Calculated properties

* Pd3S (space group Cmcm): r2SCAN cell length a 7.361 Å, length of lattice vector b 5.352 Å, c-axis length 6.407 Å
* SnGeSe3 (space group P21/c, no. 14): r²SCAN+rVV10 cell length a 7.491 Å, length of lattice vector b 10.44 Å, c-axis length 7.273 Å
* Bi2GaY6 (space group P31m, no. 157): r2SCAN cell length a 8.350 Å, c-axis length 4.310 Å
* KF (space group Pm-3m): HSE06 cell length a 3.226 Å